CaAl4As4S (Pmn2_1); r2SCAN; ρ_calc 3.46 g cm⁻³; energy relative to competing phases 15 meV per atom; atomization energy per atom 4.07 eV per atom
ZnNiGeO4 (P4_122); r2SCAN+U; ρ_calc 6.09 g cm⁻³
MnFeSc2O6 (Pmn21); r2SCAN+U; ρ_calc 4.46 g cm⁻³; energy relative to competing phases 8 meV per atom
molybdenum dioxide (P6_3/mmc); r2SCAN+rVV10; ρ_calc 6.32 g cm⁻³; energy relative to competing phases 85 meV per atom; atomization energy per atom 5.97 eV per atom [measured: MoO2 (P21/c): cohesive energy 6 eV per atom (heat of atomization of crystalline solid); MoO2 (tugarinovite, P21/c): density 6.58 g/cm³ (calculated from X-ray cell)]
In3NbS6 (Cm); r2SCAN+rVV10; ρ_calc 4.47 g cm⁻³; energy relative to competing phases 147 meV per atom; atomization energy per atom 4.09 eV per atom
CuSbTeSe (P3m1); r2SCAN+rVV10; ρ_calc 6.33 g cm⁻³; energy relative to competing phases 46 meV per atom; atomization energy per atom 3.17 eV per atom
Na2InBi (Fm-3m); r2SCAN+rVV10; ρ_calc 5.71 g cm⁻³; energy relative to competing phases 81 meV per atom; atomization energy per atom 2.17 eV per atom; DOS(EF) 0.02 per eV per atom
GeTeSe (P2_1/m); rev-vdW-DF2; ρ_calc 5.71 g cm⁻³; DOS(EF) 0.046 per eV per atom [measured: GeTeSe (β): density 5.2 g/cm³ (after shock compression)]